First-principles data

Task: estimate the r²SCAN result for Cd3CaO4 [Cmmm].
Answer: Debye temperature (elastic) 407.2 K

Task: estimate the GGA-PBEsol result for Zr4GaSi [I422].
Answer: compression modulus 124 GPa

Task: estimate the HSE06 result for NaLuSe2 [R-3m].
Answer: cell volume per atom 25 Å³/atom

Q: What does r²SCAN+rVV10 give for Hf5MoCo4 [P4/mmm] (sheared by +4.5% between the [100] and [001] axes)?
A: The magnetization M is 0.3 μB/atom.

Q: What does r²SCAN+D3(BJ) give for C4H6Cl10Sn4 [P-1]?
A: The effective mass of electrons is 1.28 m_e.

Q: What does GGA-PBEsol give for SmTi2AlN [P4/mmm] (at 3 GPa)?
A: The density of states within about 0.2 eV of the Fermi energy is 1.807 states/eV per atom, the near-EF spin polarization is 58.24 % and the maximum atom-resolved spin moment is 5.257 Bohr magnetons.

Task: estimate the GGA-PBEsol result for Ti3Ru5Al2 [P4/mmm].
Answer: formation energy from the elements -0.7 eV per atom

Task: estimate the GGA-PBEsol result for CsNa2P [Pmmn].
Answer: hole conductivity effective mass (directional harmonic mean) 1.175 m_e, G_VRH 8.45 GPa, VRH Young's modulus 21.63 GPa, Hill-averaged Poisson ratio 0.280 and polycrystalline longitudinal elastic wave velocity vl 3.135 km s⁻¹

Task: estimate the PET-MAD-S 1.6+D3(BJ) (machine-learned potential) result for HgZnSSe [R3m].
Answer: formation energy from the elements -0.5 eV per atom

Q: What does MACE-MPA-0 (machine-learned potential) give for MnCdAl2 [I4/mmm] (remark: not the ground state)?
A: The cell volume per atom is 17 Å³/atom.

Task: estimate the HSE06 result for Ba2Mg4CoPt [Pm].
Answer: magnetization M 0.2 μB/atom

Task: estimate the SCAN result for Li2BaNb2O7 [I4/mmm] (at the lattice parameters of Li2SrNb2O7).
Answer: effective mass of electrons 0.43 m_e

Task: estimate the r²SCAN result for BaCuSn2 [Cmcm].
Answer: cell volume per atom 27 Å³/atom

Q: What does LDA give for NaAg2YCl6 [R3] (remark: doubtful)?
A: The hole conductivity effective mass (directional harmonic mean) is 1.659 m_e.

Task: estimate the HSE06 result for Cs3H2F [Cmcm].
Answer: formation energy from the elements -1.0 eV per atom

Q: What does HSE06 give for Al3BAs3Sb [Amm2] (-1% uniaxial strain along [001])?
A: The calculated bandgap is 1.4 eV.

Task: estimate the BLYP result for Zn2CrO4 [C2/c].
Answer: magnetization M 0.3 μB/atom

Task: estimate the r²SCAN result for Sr4PSbICl [P-1] (chemically ordered, P-1).
Answer: energy relative to the ordered P2/m structure -4.013 meV per atom

Q: What does r²SCAN give for MgNiO2 [Pmmm] (remark: doubtful)?
A: The hole conductivity effective mass (directional harmonic mean) is 1.526 m_e.

Q: What does PBEsol+DMFT give for ScFeC2 [P4/nmm]?
A: The maximum long-time d-shell magnetic moment in the paramagnetic phase is 0.517 Bohr magnetons, the largest instantaneous d-electron local moment is 1.792 Bohr magnetons and the quasi-particle mass in units of the bare band mass is 1.577.

Task: estimate the r²SCAN result for La2FeCdO6 [R-3].
Answer: cell volume per atom 13 Å³/atom

Task: estimate the HSE06 result for Rb2LiAuH6 [I4/mmm].
Answer: cell volume per atom 17 Å³/atom

Q: What does r²SCAN give for cubic perovskite TlCaF3?
A: The median photon energy hν for optical transitions is 8.456 eV.

Task: estimate the r²SCAN result for In2Ga3As2Sb3 [R3m].
Answer: cell volume per atom 29 Å³/atom